First-principles data

Calculations on CuAl5S8 thiospinel with PET-OMat-S+D3(BJ) (machine-learned potential) yield an atomic volume of 17.3 Å³/atom.

With PET-OMAD-S+D3(BJ) (machine-learned potential), we obtain for ordered W0.5Mo0.5S1.5Te0.5 (P3m1) ((0001) plane strained biaxially by +1.5%) an energy difference ΔE with respect to the unstrained lattice of 6.580 meV/atom and an average in-plane normal stress (+ tensile, − compressive) of 3.822 GPa.